Relaxed structures from a DFT study of these cases:
- N on Si's site with added H near the interface of SiO2 on Si0.75Ge0.25(001) strained to Si
- N on Si's site near the interface of SiO2 on Si0.75Ge0.25(001) strained to Si

They can include metastable forms and reference structures, such as a clean host or a free molecule. Learned potentials proposed many of the starting structures, and made any amorphous part.

A periodic cell (Ge20H7NO69Si112), relaxed in r2SCAN:
209
Lattice="10.8886 0 0 0 10.8886 0 0.5327 0.1803 30.2467" pbc="T T T"
O 2.841 8.182 0.153
O 8.353 2.697 0.253
Si 4.439 4.111 0.637
Si 1.683 7.088 0.598
Si 3.958 9.308 0.631
Si 1.308 1.267 0.709
Si 9.17 9.093 0.747
Si 7.272 1.556 0.765
Si 9.471 3.764 0.838
Si 7.487 7.362 0.76
Si 2.845 5.403 1.845
Si 5.612 8.19 1.935
Si 2.849 0.022 1.974
Si 8.357 5.51 1.971
Si 0.124 8.187 1.968
Si 5.711 2.76 2.057
Si 8.316 10.836 2.093
Si 0.077 2.593 2.178
Si 4.247 1.385 3.323
Si 1.54 4.05 3.314
Si 4.239 6.76 3.253
Si 1.5 9.532 3.345
Si 7.037 4.135 3.398
Si 9.74 6.784 3.383
Si 6.884 9.531 3.407
Si 9.645 1.258 3.515
Si 2.906 8.151 4.649
Si 2.911 2.739 4.71
Ge 5.571 5.431 4.738
Si 8.332 8.167 4.708
Si 8.348 2.736 4.776
Ge 0.185 5.382 4.766
Ge 0.153 10.799 4.837
Ge 5.541 10.892 4.79
Ge 1.555 1.366 6.143
Si 4.236 4.056 6.148
Ge 1.589 6.805 6.131
Ge 6.983 6.818 6.143
Si 4.187 9.476 6.138
Ge 6.971 1.391 6.173
Si 9.708 4.021 6.181
Si 9.645 9.454 6.19
Si 5.589 2.738 7.547
Si 2.933 5.422 7.545
Si 8.348 5.401 7.508
Si 0.158 8.123 7.519
Si 5.581 8.173 7.523
Si 2.875 10.847 7.528
Si 8.327 10.864 7.545
Si 0.164 2.674 7.566
Si 9.68 1.308 8.944
Si 4.22 1.357 8.858
Si 1.567 4.031 8.867
Si 7.006 4.057 8.893
Si 4.277 6.803 8.928
Si 9.69 6.766 8.865
Si 1.514 9.474 8.883
Si 6.938 9.526 8.89
Ge 11.059 5.367 10.227
Si 8.324 8.146 10.188
Si 2.925 2.71 10.259
Si 8.335 2.707 10.29
Ge 5.68 5.427 10.316
Si 2.901 8.177 10.268
Ge 11.02 10.76 10.334
Ge 5.544 10.896 10.276
Ge 1.574 1.309 11.644
Ge 1.568 6.743 11.637
Ge 6.929 1.384 11.71
Si 4.295 4.043 11.656
Si 9.73 4.022 11.664
Ge 7.097 6.84 11.747
Si 9.6 9.353 11.707
Si 4.202 9.533 11.694
Si 11.074 2.644 13
Si 2.993 5.408 13.013
Si 10.9 7.849 13.033
Si 5.623 8.241 13.018
Si 8.222 10.763 13.006
Si 8.608 5.5 13.098
Si 2.836 10.838 13.131
Si 5.613 2.817 13.153
N 9.955 6.502 14.002
Si 9.593 1.274 14.224
Si 1.616 4.008 14.284
Si 4.288 6.896 14.349
Si 1.303 9.368 14.331
Si 4.179 1.441 14.538
Si 7.073 4.258 14.49
Si 6.879 9.536 14.514
H 9.372 7.097 14.701
Ge 11.099 5.448 15.473
Si 8.352 2.672 15.648
Si 2.831 8.22 15.65
Si 10.814 10.745 15.623
Si 3.021 2.985 15.924
Ge 5.767 5.786 15.865
Si 8.234 8.266 15.911
Ge 5.553 10.962 15.912
O 0.982 0.935 16.281
Si 10.051 3.747 16.81
Si 1.728 6.668 16.958
Si 4.141 4.66 17.052
Si 3.91 9.679 17.098
Si 7.243 1.256 17.151
Si 9.281 9.845 17.159
Si 0.752 2.096 17.391
O 2.287 2.641 17.406
O 2.863 5.615 17.504
Ge 6.845 7.272 17.544
O 8.347 0.197 17.738
H 2.92 10.595 17.729
H 9.615 4.289 18.108
O 0.938 7.254 18.246
O 6.664 2.144 18.385
O 4.898 4.134 18.398
O 9.903 9.088 18.487
O 11.091 1.376 18.73
Si 5.24 8.607 18.651
Si 6.219 3.521 19.103
O 7.479 4.549 19.145
Si 10.554 7.74 19.114
O 9.507 6.496 19.188
Si 7.928 6.108 19.386
O 5.872 9.889 19.487
O 4.638 7.596 19.805
Si 10.859 1.308 20.326
O 5.776 3.181 20.604
O 11.085 8.166 20.587
O 9.28 1.231 20.727
O 0.615 2.655 20.912
O 0.661 10.827 20.88
O 4.616 0.839 21.029
O 7.691 6.391 20.982
Si 5.599 10.451 20.985
O 3.202 3.007 21.256
Si 4.506 7.724 21.42
Si 4.667 2.396 21.47
Si 10.926 9.472 21.531
O 7.008 10.924 21.596
O 1.545 5.013 21.653
Si 8.574 0.263 21.831
Si 1.728 3.391 21.81
O 2.989 7.324 21.792
O 4.893 9.251 21.827
O 9.338 9.724 21.781
O 5.478 6.721 22.228
Si 6.978 6.158 22.421
Si 2.281 6.109 22.588
O 6.965 4.592 22.86
O 0.77 9.201 22.94
O 5.177 2.573 22.999
O 8.752 0.924 23.29
O 1.465 2.867 23.313
O 3.428 5.272 23.367
O 7.684 6.998 23.614
O 1.28 6.729 23.689
Si 6.194 3.53 23.822
H 1.943 3.256 24.052
Si 0.637 8.139 24.149
O 9.985 7.864 24.473
O 7.207 2.574 24.64
Si 8.081 1.212 24.723
O 5.339 4.393 24.896
Si 3.908 5.131 24.892
Si 8.579 7.264 24.935
O 7.163 10.819 25.154
O 1.362 8.72 25.454
O 2.755 4.193 25.552
O 4.023 6.585 25.574
O 8.781 5.858 25.732
O 9.299 1.455 25.761
O 7.928 8.376 25.925
O 5.412 8.85 25.966
H 2.853 10.652 26.113
Si 6.861 9.573 26.158
O 0.752 2.689 26.399
Si 2.136 9.488 26.644
Si 4.513 7.681 26.662
Si 10.141 2.254 26.877
Si 2.028 3.57 26.852
O 9.355 3.641 27.21
Si 8.976 5.222 27.211
O 3.208 8.422 27.276
O 3.106 2.628 27.6
O 5.272 4.174 27.651
O 6.923 10.198 27.657
O 1.619 4.804 27.801
O 5.363 6.858 27.782
O 1.067 9.996 27.752
O 5.375 1.465 27.97
O 7.585 5.401 28.008
O 10.173 6.051 27.954
O 10.325 1.216 28.118
Si 4.567 2.835 28.255
Si 6.01 5.469 28.321
Si 6.155 0.252 28.723
Si 0.582 5.543 28.79
Si 11.015 10.793 28.795
O 9.925 9.758 29.417
O 1.394 6.739 29.515
O 5.105 10.213 29.54
H 7.746 7.3 29.571
O 7.227 0.949 29.704
O 4.442 3.123 29.846
O 10.94 4.453 29.85
O 5.793 5.368 29.933
H 2.381 2.401 29.987
O 0.975 0.355 30.092

A periodic cell (Ge20H7NO69Si112), relaxed in r2SCAN:
209
Lattice="10.8886 0 0 0 10.8886 0 0.5327 0.1803 30.2467" pbc="T T T"
O 2.827 8.208 0.151
O 8.338 2.725 0.256
Si 4.417 4.123 0.632
Si 1.668 7.113 0.592
Si 3.949 9.329 0.632
Si 1.294 1.295 0.71
Si 7.262 1.576 0.763
Si 9.451 3.796 0.846
Si 7.47 7.389 0.771
Si 9.159 9.115 0.754
Si 2.827 5.427 1.842
Si 5.596 8.218 1.949
Si 2.839 0.053 1.973
Si 8.34 5.542 1.988
Si 0.113 8.215 1.97
Si 5.696 2.783 2.054
Si 8.306 10.864 2.097
Si 0.061 2.623 2.181
Si 4.229 1.421 3.33
Si 1.519 4.088 3.322
Si 4.217 6.788 3.26
Si 1.484 9.566 3.347
Si 7.012 4.164 3.402
Si 9.723 6.83 3.395
Si 6.869 9.569 3.415
Si 9.626 1.294 3.522
Si 2.896 2.783 4.718
Ge 5.551 5.465 4.747
Si 2.888 8.187 4.656
Si 8.318 8.218 4.727
Ge 5.53 0.045 4.796
Si 8.329 2.776 4.784
Ge 0.169 5.431 4.774
Ge 0.14 10.838 4.843
Ge 1.534 1.415 6.148
Ge 6.965 6.857 6.148
Si 4.173 9.517 6.137
Ge 6.95 1.437 6.188
Si 4.216 4.1 6.168
Si 9.679 4.082 6.182
Ge 1.569 6.853 6.151
Si 9.627 9.516 6.215
Si 8.322 5.449 7.529
Si 0.133 8.174 7.538
Si 5.566 8.215 7.525
Si 2.866 10.896 7.523
Si 8.314 0.051 7.58
Si 0.144 2.748 7.556
Si 5.574 2.785 7.569
Si 2.916 5.47 7.57
Si 4.203 1.4 8.872
Si 1.538 4.079 8.888
Si 6.978 4.11 8.932
Si 9.667 6.809 8.887
Si 4.269 6.853 8.945
Si 1.501 9.542 8.876
Si 6.926 9.561 8.891
Si 9.657 1.443 8.962
Si 8.308 8.199 10.21
Si 2.9 2.753 10.272
Ge 11.04 5.418 10.259
Si 2.877 8.225 10.259
Ge 5.54 10.933 10.273
Ge 11.012 10.884 10.28
Si 8.332 2.839 10.382
Ge 5.65 5.468 10.365
Ge 1.512 6.851 11.641
Si 9.65 9.469 11.616
Ge 1.547 1.377 11.672
Ge 6.912 1.424 11.714
Si 4.227 4.085 11.701
Si 4.171 9.587 11.677
Si 9.702 4.207 11.813
Ge 7.091 6.877 11.791
Si 11.027 2.711 13.031
Si 2.88 5.459 13.038
Si 10.721 7.883 12.969
Si 5.545 8.231 12.987
Si 8.248 10.789 12.96
Si 2.793 10.842 13.132
Si 5.553 2.799 13.156
Si 8.646 5.772 13.351
Si 9.594 1.278 14.236
Si 1.27 9.295 14.223
Si 1.474 4.107 14.37
Si 7.03 4.197 14.431
Si 4.238 6.887 14.362
Si 6.954 9.421 14.403
Si 4.164 1.39 14.516
N 9.097 6.326 15.199
Si 10.87 10.699 15.533
Si 8.328 2.622 15.673
Si 2.744 8.166 15.655
Ge 10.947 5.408 15.849
Ge 5.724 5.717 15.829
H 8.52 5.692 15.77
Si 8.336 7.995 15.796
Ge 5.584 10.852 15.849
Si 2.978 2.965 15.909
O 1.059 0.8 16.284
Si 10.03 3.53 16.996
Si 9.434 9.657 17.047
Si 7.274 1.094 17.107
Si 4.157 4.576 17.056
Si 1.765 6.615 17.107
Si 3.923 9.603 17.05
Si 0.798 1.932 17.413
O 2.293 2.572 17.407
Ge 6.881 7.168 17.511
O 8.309 10.766 17.545
O 2.917 5.548 17.582
H 3.041 10.567 17.763
O 4.972 3.936 18.32
O 6.791 1.965 18.411
H 9.618 3.861 18.375
O 9.989 8.945 18.419
O 1.086 7.2 18.462
Si 5.283 8.562 18.592
O 11.19 1.171 18.751
Si 6.287 3.363 19.067
O 7.505 4.447 19.115
O 9.554 6.388 19.152
Si 10.598 7.643 19.18
Si 7.968 5.999 19.368
O 5.884 9.848 19.44
O 4.694 7.528 19.734
Si 10.906 1.204 20.339
O 5.824 3.07 20.573
O 9.313 1.149 20.694
O 10.984 8.097 20.682
O 0.658 2.571 20.885
Si 5.609 10.391 20.948
O 4.614 0.769 21.025
O 7.743 6.295 20.962
O 0.68 10.739 20.955
O 3.242 2.966 21.226
Si 4.529 7.649 21.349
Si 4.696 2.329 21.454
O 1.56 4.946 21.63
Si 10.907 9.415 21.621
O 7.017 10.872 21.553
O 3.006 7.25 21.713
Si 8.57 0.245 21.831
Si 1.762 3.326 21.784
O 4.914 9.172 21.77
O 9.331 9.706 21.885
O 5.496 6.639 22.148
Si 6.993 6.092 22.393
Si 2.303 6.055 22.547
O 6.974 4.534 22.852
O 5.198 2.52 22.983
O 0.778 9.146 23.012
O 8.71 0.985 23.252
O 1.509 2.797 23.287
O 3.455 5.237 23.336
O 7.655 6.954 23.596
O 1.316 6.672 23.661
Si 6.189 3.491 23.824
H 1.949 3.219 24.032
Si 0.635 8.041 24.181
O 9.979 7.734 24.441
Si 8.087 1.213 24.719
O 7.189 2.559 24.682
O 5.326 4.36 24.883
Si 3.91 5.124 24.874
Si 8.552 7.209 24.921
O 7.199 10.797 25.14
O 2.736 4.224 25.546
O 4.051 6.587 25.534
O 1.306 8.579 25.53
O 9.33 1.453 25.725
O 8.713 5.807 25.733
O 7.94 8.356 25.898
O 5.428 8.848 25.949
H 2.791 10.569 26.025
Si 6.881 9.56 26.149
O 0.758 2.705 26.396
Si 4.536 7.671 26.64
Si 2.118 9.425 26.647
Si 10.152 2.245 26.865
Si 2.037 3.58 26.853
O 9.345 3.614 27.212
Si 8.97 5.197 27.214
O 3.232 8.4 27.27
O 3.127 2.63 27.568
O 5.3 4.167 27.645
O 6.935 10.194 27.647
O 5.396 6.846 27.748
O 1.643 4.793 27.835
O 1.09 9.974 27.772
O 10.194 6.037 27.898
O 5.383 1.46 27.965
O 10.336 1.195 28.091
O 7.609 5.387 28.058
Si 4.58 2.834 28.245
Si 6.024 5.463 28.324
Si 6.167 0.249 28.719
Si 0.583 5.556 28.784
Si 11.025 10.786 28.796
O 9.926 9.763 29.42
O 1.379 6.766 29.503
O 5.116 10.214 29.537
H 7.725 7.328 29.583
O 7.236 0.956 29.697
O 4.434 3.132 29.833
O 10.908 4.493 29.853
O 5.767 5.385 29.93
H 2.359 2.434 29.985
O 0.974 0.375 30.088

A periodic cell (Ge20H7NO69Si112, charge -2), relaxed in r2SCAN:
209
Lattice="10.8886 0 0 0 10.8886 0 0.5327 0.1803 30.2467" pbc="T T T"
O 2.821 8.21 0.122
O 8.338 2.721 0.225
Si 4.405 4.131 0.645
Si 1.662 7.119 0.584
Si 3.94 9.33 0.622
Si 1.291 1.303 0.711
Si 9.148 9.118 0.737
Si 7.259 1.584 0.757
Si 9.447 3.791 0.832
Si 7.462 7.397 0.753
Si 2.813 5.431 1.838
Si 0.1 8.219 1.95
Si 5.584 8.219 1.93
Si 2.833 0.05 1.957
Si 5.694 2.788 2.046
Si 8.33 5.537 1.951
Si 8.298 10.862 2.082
Si 0.051 2.624 2.171
Si 4.208 6.793 3.248
Si 4.222 1.418 3.309
Si 1.509 4.084 3.31
Si 1.477 9.562 3.328
Si 7.016 4.167 3.386
Si 9.707 6.822 3.357
Si 6.859 9.563 3.395
Si 9.616 1.292 3.51
Si 2.874 8.184 4.636
Si 2.887 2.773 4.69
Ge 0.139 5.423 4.742
Ge 5.543 5.459 4.725
Si 8.308 8.199 4.684
Ge 5.511 0.034 4.772
Si 8.318 2.774 4.765
Ge 0.129 10.828 4.822
Ge 1.533 1.402 6.129
Si 4.205 4.085 6.136
Ge 1.54 6.845 6.115
Ge 6.961 6.854 6.127
Si 4.155 9.511 6.122
Ge 6.935 1.428 6.159
Si 9.669 4.071 6.168
Si 9.614 9.485 6.173
Si 0.14 2.733 7.528
Si 5.55 2.765 7.542
Si 2.881 5.449 7.51
Si 8.307 5.435 7.511
Si 5.548 8.206 7.496
Si 11.008 8.165 7.518
Si 2.853 10.883 7.522
Si 8.294 10.897 7.519
Si 4.194 1.386 8.875
Si 9.646 1.383 8.881
Si 1.549 4.054 8.861
Si 6.949 4.091 8.893
Si 4.212 6.84 8.869
Si 9.654 6.801 8.865
Si 1.486 9.527 8.876
Si 6.904 9.559 8.863
Ge 11.038 5.388 10.212
Si 2.879 8.211 10.245
Si 8.273 8.187 10.175
Si 2.898 2.736 10.288
Si 8.306 2.738 10.27
Ge 5.55 5.447 10.272
Ge 5.528 10.92 10.286
Ge 11.001 10.887 10.273
Si 9.696 4.044 11.646
Ge 1.556 6.777 11.611
Si 9.585 9.497 11.589
Ge 1.535 1.372 11.7
Ge 6.917 1.419 11.721
Si 4.228 4.079 11.719
Ge 6.955 6.849 11.652
Si 4.172 9.559 11.702
Si 10.815 7.949 12.836
Si 8.526 5.6 12.934
Si 5.582 8.246 13.025
Si 8.235 10.807 13.013
Si 11.055 2.744 13.069
Si 2.888 5.426 13.092
Si 5.632 2.86 13.179
Si 2.801 10.84 13.156
N 9.689 6.785 13.499
Si 9.621 1.296 14.261
Si 1.275 9.279 14.298
Si 4.261 6.891 14.377
Si 1.489 4.127 14.486
Si 7.174 4.294 14.487
H 9.409 7.087 14.462
Si 6.922 9.503 14.501
Si 4.203 1.447 14.553
Si 10.846 10.687 15.594
Si 8.435 2.69 15.731
Si 2.735 8.1 15.71
Ge 5.798 5.759 15.845
Si 3.028 2.992 15.936
Ge 10.96 5.445 15.909
Si 8.284 8.185 15.912
Ge 5.577 10.928 15.913
O 1.103 0.756 16.296
Si 10.175 3.532 17.07
Si 4.231 4.613 17.086
Si 3.905 9.608 17.05
Si 9.343 9.763 17.146
Si 7.314 1.198 17.159
Si 1.791 6.474 17.164
Si 0.87 1.884 17.439
O 2.374 2.518 17.419
Ge 6.877 7.232 17.549
O 8.412 0.119 17.733
O 3.107 5.637 17.718
H 2.998 10.532 17.784
O 5.032 3.989 18.366
O 6.806 2.035 18.474
H 9.696 3.778 18.452
O 1.125 7.215 18.479
O 10.013 9.02 18.475
Si 5.243 8.558 18.61
O 0.477 1.095 18.81
Si 6.338 3.435 19.116
O 7.563 4.502 19.177
O 9.581 6.45 19.203
Si 10.642 7.693 19.169
Si 7.996 6.072 19.371
O 5.858 9.855 19.458
O 4.624 7.581 19.798
Si 10.981 1.197 20.36
O 5.864 3.14 20.629
O 9.379 1.141 20.692
O 11.046 8.13 20.691
O 0.68 2.592 20.91
O 7.743 6.37 20.981
Si 5.632 10.415 20.954
O 4.661 0.812 21.057
O 0.739 10.77 21.072
O 3.271 2.995 21.248
Si 4.522 7.706 21.4
Si 4.732 2.373 21.471
O 7.06 10.879 21.534
O 1.591 4.976 21.639
Si 10.948 9.418 21.652
Si 8.612 0.249 21.814
Si 1.788 3.353 21.788
O 3.007 7.317 21.822
O 4.94 9.222 21.826
O 9.371 9.713 21.922
O 5.491 6.681 22.191
Si 6.998 6.144 22.395
Si 2.315 6.073 22.579
O 6.998 4.586 22.874
O 5.212 2.563 23.015
O 0.794 9.121 23.058
O 8.719 1.009 23.237
O 1.535 2.84 23.302
O 3.474 5.244 23.354
O 7.654 7.002 23.614
O 1.312 6.634 23.714
Si 6.217 3.534 23.833
H 2.008 3.252 24.031
Si 0.646 8.016 24.216
O 9.993 7.72 24.495
Si 8.098 1.233 24.699
O 7.218 2.592 24.686
O 5.362 4.4 24.907
Si 3.933 5.138 24.887
Si 8.546 7.227 24.94
O 7.199 10.822 25.127
O 2.772 4.219 25.555
O 4.043 6.601 25.554
O 1.324 8.55 25.568
O 9.339 1.451 25.716
O 8.673 5.82 25.751
O 7.952 8.388 25.914
O 5.439 8.859 25.936
H 2.788 10.569 26.01
Si 6.885 9.588 26.14
O 0.761 2.715 26.377
Si 4.552 7.688 26.645
Si 2.13 9.429 26.657
Si 2.036 3.589 26.847
Si 10.158 2.25 26.85
O 9.349 3.619 27.194
Si 8.956 5.196 27.219
O 3.263 8.429 27.288
O 3.107 2.635 27.585
O 6.925 10.224 27.634
O 5.27 4.184 27.65
O 5.421 6.86 27.743
O 1.625 4.814 27.804
O 1.106 9.991 27.776
O 10.176 6.043 27.899
O 5.367 1.476 27.961
O 10.348 1.206 28.078
O 7.599 5.355 28.075
Si 4.562 2.846 28.256
Si 6.015 5.467 28.334
Si 6.154 0.265 28.716
Si 0.573 5.56 28.777
Si 11.025 10.795 28.795
O 9.919 9.772 29.395
O 1.375 6.768 29.488
O 5.105 10.219 29.521
H 7.706 7.346 29.563
O 7.224 0.971 29.686
O 4.424 3.14 29.84
O 10.911 4.481 29.832
O 5.748 5.396 29.932
H 2.344 2.434 29.972
O 0.962 0.383 30.09

A periodic cell (Ge20H7NO69Si112), relaxed in r2SCAN:
209
Lattice="10.8886 0 0 0 10.8886 0 0.5327 0.1803 30.2467" pbc="T T T"
O 2.814 8.203 0.141
O 8.332 2.716 0.237
Si 4.398 4.124 0.633
Si 1.654 7.109 0.58
Si 3.936 9.325 0.616
Si 1.279 1.29 0.702
Si 7.45 7.387 0.744
Si 9.14 9.11 0.732
Si 7.252 1.575 0.751
Si 9.445 3.788 0.824
Si 2.808 5.424 1.837
Si 8.322 5.535 1.949
Si 0.093 8.211 1.949
Si 5.58 8.211 1.93
Si 2.827 0.048 1.954
Si 5.685 2.779 2.041
Si 8.292 10.858 2.081
Si 0.049 2.621 2.169
Si 4.203 6.784 3.245
Si 4.216 1.412 3.308
Si 1.501 4.082 3.311
Si 1.468 9.56 3.323
Si 7.004 4.163 3.38
Si 9.699 6.815 3.36
Si 6.852 9.56 3.394
Si 9.614 1.286 3.505
Si 2.867 8.181 4.635
Si 2.88 2.768 4.696
Ge 0.137 5.423 4.747
Ge 5.537 5.455 4.726
Si 8.297 8.197 4.696
Ge 5.508 0.033 4.773
Si 8.314 2.769 4.762
Ge 0.126 10.827 4.823
Ge 1.524 1.398 6.131
Si 4.199 4.085 6.138
Ge 1.535 6.844 6.115
Ge 6.945 6.849 6.13
Si 4.148 9.511 6.117
Ge 6.93 1.427 6.154
Si 9.664 4.069 6.166
Si 9.61 9.488 6.175
Si 0.135 2.73 7.535
Si 5.549 2.764 7.54
Si 8.301 5.436 7.508
Si 2.875 5.452 7.516
Si 5.534 8.206 7.501
Si 11.006 8.166 7.517
Si 2.849 10.883 7.52
Si 8.291 10.907 7.521
Si 4.188 1.389 8.869
Si 9.642 1.384 8.896
Si 1.537 4.059 8.867
Si 6.948 4.09 8.894
Si 4.201 6.839 8.886
Si 9.652 6.799 8.861
Si 1.482 9.525 8.876
Si 6.894 9.566 8.854
Ge 11.028 5.394 10.221
Si 8.269 8.194 10.156
Si 2.893 2.74 10.282
Si 8.306 2.752 10.283
Ge 5.552 5.442 10.272
Si 2.854 8.205 10.262
Ge 5.522 10.922 10.277
Ge 11.006 10.886 10.276
Ge 1.514 6.786 11.64
Ge 6.955 6.864 11.631
Si 9.576 9.495 11.576
Ge 1.532 1.38 11.696
Ge 6.905 1.426 11.707
Si 4.223 4.08 11.713
Si 9.68 4.077 11.67
Si 4.157 9.569 11.685
Si 10.769 7.975 12.88
Si 8.486 5.634 12.967
Si 5.549 8.231 12.995
Si 8.247 10.827 12.985
Si 11.044 2.745 13.067
Si 2.889 5.435 13.086
Si 2.799 10.846 13.147
Si 5.618 2.852 13.171
N 9.573 6.888 13.63
Si 9.622 1.295 14.265
Si 1.288 9.288 14.296
Si 4.259 6.886 14.382
Si 6.91 9.503 14.415
Si 4.2 1.435 14.544
Si 1.505 4.111 14.476
Si 7.15 4.278 14.481
H 9.887 6.616 14.569
Si 10.89 10.717 15.585
Si 8.424 2.685 15.723
Si 2.754 8.119 15.711
Ge 5.798 5.745 15.837
Ge 5.606 10.912 15.925
Si 3.042 2.986 15.976
Ge 11.077 5.381 16.018
Si 8.191 8.276 15.952
O 1.124 0.808 16.283
Si 10.134 3.514 17.101
Si 4.256 4.608 17.114
Si 3.934 9.608 17.056
Si 7.335 1.186 17.167
Si 1.856 6.536 17.219
Si 9.448 9.783 17.163
Si 0.878 1.893 17.467
O 2.375 2.538 17.458
Ge 6.893 7.168 17.568
O 3.137 5.644 17.736
O 8.43 10.968 17.702
H 3.039 10.536 17.8
O 5.073 3.984 18.372
O 6.837 2.018 18.478
H 9.673 3.778 18.479
O 1.166 7.233 18.525
O 10.042 8.991 18.472
Si 5.273 8.564 18.626
O 0.44 1.071 18.794
Si 6.367 3.414 19.141
O 7.594 4.483 19.182
O 9.615 6.435 19.204
Si 10.669 7.684 19.218
Si 8.039 6.04 19.412
O 5.88 9.863 19.447
O 4.672 7.562 19.782
Si 10.99 1.193 20.369
O 5.891 3.117 20.64
O 9.391 1.149 20.703
O 11.045 8.133 20.727
O 0.719 2.593 20.858
O 4.671 0.805 21.05
O 7.772 6.351 20.997
Si 5.648 10.415 20.959
O 0.755 10.764 21.063
O 3.295 3 21.234
Si 4.543 7.689 21.396
Si 4.744 2.363 21.486
O 7.078 10.878 21.522
O 1.605 4.975 21.621
Si 10.961 9.431 21.688
Si 8.621 0.263 21.835
Si 1.808 3.354 21.772
O 3.023 7.303 21.787
O 4.957 9.207 21.805
O 9.385 9.728 21.94
O 5.512 6.664 22.174
Si 7.012 6.127 22.418
Si 2.326 6.071 22.57
O 7.005 4.569 22.882
O 5.221 2.551 23.025
O 0.811 9.137 23.085
O 8.712 1.029 23.248
O 1.537 2.821 23.271
O 3.483 5.246 23.347
O 7.662 6.996 23.621
O 1.324 6.644 23.694
Si 6.219 3.526 23.854
H 1.985 3.227 24.02
Si 0.656 8.012 24.231
O 10.001 7.708 24.489
Si 8.093 1.228 24.719
O 7.213 2.587 24.713
O 5.357 4.4 24.911
Si 3.925 5.134 24.888
Si 8.556 7.221 24.951
O 7.199 10.81 25.123
O 2.76 4.208 25.541
O 4.03 6.595 25.56
O 1.327 8.527 25.589
O 9.336 1.435 25.733
O 8.676 5.811 25.756
O 7.963 8.383 25.919
O 5.444 8.843 25.93
H 2.775 10.564 26.015
Si 6.886 9.576 26.139
O 0.757 2.705 26.374
Si 4.552 7.681 26.646
Si 2.132 9.42 26.67
Si 2.031 3.581 26.838
Si 10.158 2.241 26.859
O 9.35 3.609 27.207
Si 8.954 5.186 27.224
O 3.273 8.43 27.301
O 3.103 2.63 27.58
O 6.922 10.213 27.634
O 5.269 4.175 27.653
O 5.422 6.853 27.744
O 1.624 4.806 27.799
O 1.109 9.976 27.796
O 10.171 6.037 27.908
O 5.363 1.469 27.966
O 10.354 1.201 28.092
O 7.599 5.346 28.084
Si 4.556 2.838 28.251
Si 6.014 5.46 28.33
Si 6.15 0.255 28.709
Si 0.573 5.551 28.77
Si 11.02 10.783 28.799
O 9.907 9.76 29.398
O 1.372 6.759 29.491
O 5.104 10.211 29.524
H 7.697 7.338 29.555
O 7.22 0.956 29.689
O 4.41 3.132 29.84
O 10.918 4.474 29.837
O 5.743 5.391 29.934
H 2.33 2.41 29.953
O 0.939 0.358 30.116
